Calculated properties

r2SCAN+rVV10 shifted to the HSE06 gap run on NpLiNa2I6 (R3) finished: onset of direct absorption at 1 per μm = 4.47 eV, computed onset above band gap = 1.00 eV, onset of direct absorption at 10 per μm = 4.59 eV, direct absorption at 589 nm = 0.00 per μm, efficiency of an ideal solar cell 0.5 μm thick by direct absorption = 0.4 %
r2SCAN+U+rVV10 shifted to the HSE06 gap run on FeMnRbCl5 (C2/c) finished: onset of direct absorption at 1 per μm = 3.97 eV, computed onset above band gap = 0.38 eV, onset of direct absorption at 10 per μm = 5.45 eV, direct absorption at 589 nm = 0.00 per μm, efficiency of an ideal solar cell 0.5 μm thick by direct absorption = 0.2 %
r2SCAN shifted to the HSE06 gap run on Tl2AgBiF6 (C2/m) finished: onset of direct absorption at 1 per μm = 3.97 eV, computed onset above band gap = 0.27 eV, onset of direct absorption at 10 per μm = 5.11 eV, direct absorption at 589 nm = 0.00 per μm, efficiency of an ideal solar cell 0.5 μm thick by direct absorption = 0.1 %
r2SCAN shifted to the HSE06 gap run on SnPbAg2F8 (P2/m) finished: onset of direct absorption at 1 per μm = 3.90 eV, computed onset above band gap = 0.20 eV, onset of direct absorption at 10 per μm = 6.28 eV, direct absorption at 589 nm = 0.00 per μm, efficiency of an ideal solar cell 0.5 μm thick by direct absorption = 0.1 %
r2SCAN shifted to the HSE06 gap run on Ca3SeO6 (R-3) finished: onset of direct absorption at 1 per μm = 4.83 eV, computed onset above band gap = 0.60 eV, onset of direct absorption at 10 per μm = 5.47 eV, direct absorption at 589 nm = 0.00 per μm, efficiency of an ideal solar cell 0.5 μm thick by direct absorption = 0.0 %
r2SCAN+U+rVV10 shifted to the HSE06 gap run on VHgCsCl6 (C2) finished: onset of direct absorption at 1 per μm = 3.09 eV, computed onset above band gap = 0.12 eV, onset of direct absorption at 10 per μm = 4.19 eV, direct absorption at 589 nm = 0.00 per μm, efficiency of an ideal solar cell 0.5 μm thick by direct absorption = 1.8 %
r2SCAN+U+rVV10 shifted to the HSE06 gap run on CrYTlCl6 (C2) finished: onset of direct absorption at 1 per μm = 3.34 eV, computed onset above band gap = 0.05 eV, onset of direct absorption at 10 per μm = 5.96 eV, direct absorption at 589 nm = 0.00 per μm, efficiency of an ideal solar cell 0.5 μm thick by direct absorption = 0.8 %
r2SCAN+rVV10 shifted to the HSE06 gap run on C12H32N2O20P4Sn6 (P-1) finished: onset of direct absorption at 1 per μm = 4.55 eV, computed onset above band gap = 0.00 eV, onset of direct absorption at 10 per μm = 4.55 eV, direct absorption at 589 nm = 0.00 per μm, efficiency of an ideal solar cell 0.5 μm thick by direct absorption = 0.0 %
r2SCAN+rVV10 shifted to the HSE06 gap run on Cs2OsO5 (Fmm2) finished: onset of direct absorption at 1 per μm = 3.25 eV, computed onset above band gap = 0.17 eV, onset of direct absorption at 10 per μm = 3.33 eV, direct absorption at 589 nm = 0.00 per μm, efficiency of an ideal solar cell 0.5 μm thick by direct absorption = 2.2 %
r2SCAN shifted to the HSE06 gap run on cesium lithium tungstate (Cc) finished: onset of direct absorption at 1 per μm = 6.70 eV, computed onset above band gap = 0.43 eV, onset of direct absorption at 10 per μm = 6.80 eV, direct absorption at 589 nm = 0.00 per μm, efficiency of an ideal solar cell 0.5 μm thick by direct absorption = 0.0 %
r2SCAN+U+rVV10 shifted to the HSE06 gap run on K3Na3MnBr8 (R-3m) finished: onset of direct absorption at 1 per μm = 5.43 eV, computed onset above band gap = 0.64 eV, onset of direct absorption at 10 per μm = 5.84 eV, direct absorption at 589 nm = 0.00 per μm, efficiency of an ideal solar cell 0.5 μm thick by direct absorption = 0.0 %
r2SCAN+rVV10 shifted to the HSE06 gap run on ThBaBr6 (Pmma) finished: onset of direct absorption at 1 per μm = 4.23 eV, computed onset above band gap = 0.23 eV, onset of direct absorption at 10 per μm = 4.36 eV, direct absorption at 589 nm = 0.00 per μm, efficiency of an ideal solar cell 0.5 μm thick by direct absorption = 0.0 %
r2SCAN shifted to the HSE06 gap run on magnesium hafnate (R-3) finished: onset of direct absorption at 1 per μm = 6.79 eV, computed onset above band gap = 0.03 eV, onset of direct absorption at 10 per μm = 6.96 eV, direct absorption at 589 nm = 0.00 per μm, efficiency of an ideal solar cell 0.5 μm thick by direct absorption = 0.0 %
r2SCAN shifted to the HSE06 gap run on wurtz-kesterite SnZnLi2S4 finished: onset of direct absorption at 1 per μm = 3.41 eV, computed onset above band gap = 0.04 eV, onset of direct absorption at 10 per μm = 3.86 eV, direct absorption at 589 nm = 0.00 per μm, efficiency of an ideal solar cell 0.5 μm thick by direct absorption = 1.7 %
r2SCAN+rVV10 shifted to the HSE06 gap run on LuCsS2 (P63/mmc) finished: onset of direct absorption at 1 per μm = 3.90 eV, computed onset above band gap = 0.85 eV, onset of direct absorption at 10 per μm = 4.03 eV, direct absorption at 589 nm = 0.00 per μm, efficiency of an ideal solar cell 0.5 μm thick by direct absorption = 0.1 %
r2SCAN+rVV10 shifted to the HSE06 gap run on AcBr2F (R3m) finished: onset of direct absorption at 1 per μm = 5.78 eV, computed onset above band gap = 0.46 eV, onset of direct absorption at 10 per μm = 6.64 eV, direct absorption at 589 nm = 0.00 per μm, efficiency of an ideal solar cell 0.5 μm thick by direct absorption = 0.0 %
r2SCAN+U shifted to the HSE06 gap run on In8Ni2BaO15 (Cmc21) finished: onset of direct absorption at 1 per μm = 3.55 eV, computed onset above band gap = 0.77 eV, onset of direct absorption at 10 per μm = 4.29 eV, direct absorption at 589 nm = 0.00 per μm, efficiency of an ideal solar cell 0.5 μm thick by direct absorption = 1.6 %
r2SCAN+rVV10 shifted to the HSE06 gap run on Be2(AsO4)(OH)·2H2O (P21/c) finished: onset of direct absorption at 1 per μm = 7.26 eV, computed onset above band gap = 0.51 eV, onset of direct absorption at 10 per μm = 7.74 eV, direct absorption at 589 nm = 0.00 per μm, efficiency of an ideal solar cell 0.5 μm thick by direct absorption = 0.0 %
r2SCAN shifted to the HSE06 gap run on Pm2UO6 (Immm) (remark: 4f levels left out) finished: onset of direct absorption at 1 per μm = 3.70 eV, computed onset above band gap = 0.57 eV, onset of direct absorption at 10 per μm = 3.95 eV, direct absorption at 589 nm = 0.00 per μm, efficiency of an ideal solar cell 0.5 μm thick by direct absorption = 0.9 %
r2SCAN+rVV10 shifted to the HSE06 gap run on C6H15CdN9O3 (Cc) finished: onset of direct absorption at 1 per μm = 6.03 eV, computed onset above band gap = 0.06 eV, onset of direct absorption at 10 per μm = 6.31 eV, direct absorption at 589 nm = 0.00 per μm, efficiency of an ideal solar cell 0.5 μm thick by direct absorption = 0.0 %
r2SCAN shifted to the HSE06 gap run on K6U2Mo4O21 (P-1) finished: onset of direct absorption at 1 per μm = 4.19 eV, computed onset above band gap = 0.00 eV, onset of direct absorption at 10 per μm = 4.21 eV, direct absorption at 589 nm = 0.00 per μm, efficiency of an ideal solar cell 0.5 μm thick by direct absorption = 0.0 %
r2SCAN+U shifted to the HSE06 gap run on V2MnBaO8 (P-3) finished: onset of direct absorption at 1 per μm = 3.77 eV, computed onset above band gap = 0.09 eV, onset of direct absorption at 10 per μm = 3.87 eV, direct absorption at 589 nm = 0.00 per μm, efficiency of an ideal solar cell 0.5 μm thick by direct absorption = 0.3 %
r2SCAN+U+rVV10 shifted to the HSE06 gap run on chromium oxyhydroxide (R3m) finished: onset of direct absorption at 1 per μm = 5.08 eV, computed onset above band gap = 0.45 eV, onset of direct absorption at 10 per μm = 5.41 eV, direct absorption at 589 nm = 0.00 per μm, efficiency of an ideal solar cell 0.5 μm thick by direct absorption = 0.0 %
r2SCAN+rVV10 shifted to the HSE06 gap run on PtSeO3 (P21/m) finished: onset of direct absorption at 1 per μm = 3.55 eV, computed onset above band gap = 0.25 eV, onset of direct absorption at 10 per μm = 4.15 eV, direct absorption at 589 nm = 0.00 per μm, efficiency of an ideal solar cell 0.5 μm thick by direct absorption = 1.0 %
r2SCAN shifted to the HSE06 gap run on ZnAgF3 (Cmcm) finished: onset of direct absorption at 1 per μm = 4.28 eV, computed onset above band gap = 0.75 eV, onset of direct absorption at 10 per μm = 6.22 eV, direct absorption at 589 nm = 0.00 per μm, efficiency of an ideal solar cell 0.5 μm thick by direct absorption = 0.0 %
r2SCAN shifted to the HSE06 gap run on lithium hexafluorophosphate (R-3) finished: onset of direct absorption at 1 per μm = 11.43 eV, computed onset above band gap = 0.64 eV, onset of direct absorption at 10 per μm = 11.71 eV, direct absorption at 589 nm = 0.00 per μm, efficiency of an ideal solar cell 0.5 μm thick by direct absorption = 0.0 %
r2SCAN+rVV10 shifted to the HSE06 gap run on lanthanum fluoride selenide (P63/mmc) finished: onset of direct absorption at 1 per μm = 3.46 eV, computed onset above band gap = 0.36 eV, onset of direct absorption at 10 per μm = 3.65 eV, direct absorption at 589 nm = 0.00 per μm, efficiency of an ideal solar cell 0.5 μm thick by direct absorption = 1.3 %
r2SCAN+rVV10 shifted to the HSE06 gap run on MgBaGeS4 (P21/m) finished: onset of direct absorption at 1 per μm = 3.25 eV, computed onset above band gap = 0.38 eV, onset of direct absorption at 10 per μm = 4.36 eV, direct absorption at 589 nm = 0.00 per μm, efficiency of an ideal solar cell 0.5 μm thick by direct absorption = 2.0 %
r2SCAN+rVV10 shifted to the HSE06 gap run on LaFrS2 (P63/mmc) finished: onset of direct absorption at 1 per μm = 3.56 eV, computed onset above band gap = 0.24 eV, onset of direct absorption at 10 per μm = 3.83 eV, direct absorption at 589 nm = 0.00 per μm, efficiency of an ideal solar cell 0.5 μm thick by direct absorption = 0.9 %
r2SCAN+rVV10 shifted to the HSE06 gap run on YHo2Rb3Se6 (C2/m) (remark: 4f levels left out) finished: onset of direct absorption at 1 per μm = 3.56 eV, computed onset above band gap = 0.82 eV, onset of direct absorption at 10 per μm = 3.62 eV, direct absorption at 589 nm = 0.00 per μm, efficiency of an ideal solar cell 0.5 μm thick by direct absorption = 0.8 %
r2SCAN shifted to the HSE06 gap run on Be2CeNaH8 (R-3) finished: onset of direct absorption at 1 per μm = 3.42 eV, computed onset above band gap = 0.00 eV, onset of direct absorption at 10 per μm = 6.19 eV, direct absorption at 589 nm = 0.00 per μm, efficiency of an ideal solar cell 0.5 μm thick by direct absorption = 0.8 %
r2SCAN+U shifted to the HSE06 gap run on Ca3Co3As4O16 (P21/c) finished: onset of direct absorption at 1 per μm = 4.33 eV, computed onset above band gap = 0.13 eV, onset of direct absorption at 10 per μm = 5.84 eV, direct absorption at 589 nm = 0.00 per μm, efficiency of an ideal solar cell 0.5 μm thick by direct absorption = 0.0 %